DFT results

1. hexagonal palladium hafnium germanide Pd6HfGe4 (No. 187): HISS theoretical band-gap energy 0.00 eV
2. trirutile O6Ta2V, (1 0 0)-oriented surface, 9.5 Å slab: sX-LDA (remark: not the ground state) net magnetization 0.33 μB per atom
3. rhombohedral strontium bismuth oxide Sr3BiO6 (No. 148), neutral Sr-site vacancy (V_Sr), 40-atom supercell: r2SCAN meta-GGA average displacement of first-nearest-neighbor atoms away from the defect site 0.284 Å, maximum host-atom displacement Δr_max 0.544 Å
4. VSiO3 (C2/c), (001) surface, 9.9 Å film: r2SCAN meta-GGA (remark: not the ground state) WF 4.04 eV
5. orthorhombic magnesium cobalt chromium sulfide MgCoCrS4 (No. 74), substitutional Nb impurity at the Cr site (Nb_Cr), sublattice concentration 1/4: r2SCAN+rVV10 substitutional energy 0.62 eV
6. InAl2As3 (Pmn21), (100) surface, 8.2 Å film: MS0 theoretical minimum direct band gap 1.814 eV
7. Ni-Au compound NiAu, (001)-oriented film, roughly 14 angstroms thick: MS0 theoretical band-gap energy 0.00 eV
8. AlSiP3 (Pnma), (100) surface, 5.9 Å film: MS0 (remark: doubtful: the cells may differ in a second way, such as a distortion that only some of them made, so their differences needn't come from the stated change) VBM depth below vacuum 5.45 eV
9. orthorhombic Ca2CuO3 (dicalcium cuprate) (No. 71), substitutional Mg impurity at the Cu site (Mg_Cu), sublattice concentration 1/5: DFT-LDA DOS near E_F (about ±0.4 eV) 0.127 states/eV per atom
10. tetragonal lanthanum scandium oxide LaSc2O4 (No. 141), substitutional In impurity at the Sc site (In_Sc), sublattice concentration 1/8: r2SCAN meta-GGA a 6.668 Å, unit cell dimension c 9.263 Å, avg. dopant–NN distance (6 neighbors) 2.870 Å, per-atom volume change ΔV/V_0 2.626 %
11. Ca2CoNiO2 (I-42m): HSE06 hybrid DFT net magnetization 0.17 μB per atom
12. PbB2O3F2 (P31m): HSE06 hybrid DFT theoretical band-gap energy 6.85 eV
13. trigonal Mn-Fe compound MnFe (No. 164), (10-10)-oriented surface, 4.2 Å slab: DFT (PBEsol) (remark: doubtful) DOS near E_F (about ±0.2 eV) 1.248 states/eV per atom, spin polarisation of the electronic states near the Fermi level -9.37 %, largest on-site spin moment 2.015 μB
14. tetragonal lanthanum silver oxide LaAgO (No. 129): r2SCAN meta-GGA formation energy from the elements -2.12 eV/atom
15. Sc-Ru-Bi compound ScRu2Bi, (110)-oriented film, roughly 9 Å in thickness, outermost Ru sites occupied by Os: r2SCAN meta-GGA theoretical band-gap energy 0.00 eV
16. ZrPtZn (P-62m): DFT-LDA formation energy from the elements -0.84 eV/atom
17. orthorhombic AsIn5PSb3 (No. 44): PET-OMAD-S (machine-learned potential) formation energy from the elements -0.10 eV/atom
18. Mg8Au2Cu4AlGa (P2/m): DFT-LDA (remark: doubtful: it includes the strain energy of another functional's geometry) Mg4AuCu2Ga–Mg4AuCu2Al mixing energy (R-3m endmembers as reference) -0.416 meV per atom
19. orthorhombic Ca-Au-Al compound CaAu2Al (No. 62), (1 0 0)-oriented surface, 3.7 Å slab: r2SCAN+SOC (remark: doubtful) DOS near E_F (about ±0.2 eV) 0.569 states/eV per atom
20. GaSb (gallium antimonide), substitutional Cu impurity at the Ga site (Cu_Ga), sublattice concentration 1/16: BEEF-vdW (remark: doubtful) substitutional energy 0.73 eV
21. monoclinic Mg-Pd-Sn compound Mg5Pd6Sn (No. 10), substitutional Au impurity at the Pd site (Au_Pd) (next to 7 Mg, 6 Pd and 1 Sn), sublattice concentration 1/12: SevenNet-0 (machine-learned potential) (remark: doubtful) substitutional energy 0.41 eV
22. tetragonal Mg-Sc-Pd compound Mg2ScPd3 (No. 123), neutral Pd-site vacancy (V_Pd) (next to 8 Mg and 6 Pd), relative to the pure elements, supercell of 48 atoms: DFT (PBEsol) E_form 1.46 eV
23. tetragonal Mn-Pt-Ga compound Mn3Pt12Ga (No. 123), substitutional Ir impurity at the Pt site (Ir_Pt) (site 3 of 5), Ir doping level: 4.17%: r2SCAN meta-GGA DOS near E_F (about ±0.4 eV) 0.645 states/eV per atom, spin polarisation of the electronic states near the Fermi level 19.50 %, cell spin magnetic moment 26.74 μB, largest on-site spin moment 4.006 μB
24. orthorhombic platinum silver fluoride PtAgF4 (No. 69), substitutional Ir impurity at the Pt site (Ir_Pt), sublattice concentration 1/4: r2SCAN meta-GGA DOS near E_F (about ±0.4 eV) 0.651 states/eV per atom, spin polarisation of the electronic states near the Fermi level -48.62 %, cell spin magnetic moment 4.992 μB, largest on-site spin moment 1.776 μB